Simulation summary

crystal  system  method  remark  result
a Si vacancy near the interface of SiO2 on Si(001) (model 3)  3.4 Å into the Si from interface 1  HISS  one site in one model; a nearby site is lower; a lower state of another sort isn't counted; includes a wider rearrangement of the stack; the same calculation in HSE06 missed its lab check  transition level above valence band of Si (0/-1) 1.13 eV
V_O near the HfSiO4/Si(001) interface  interface 1: HfSiO4/top Si(001) face, depth into amorphous HfSiO4: 0.4 Å, site coordination: 1 Hf + 1 Si  HISS  one site in one model; a metastable level in HSE06; the same calculation in HSE06 missed its lab check  transition level above valence band of Si (+1/0) 0.15 eV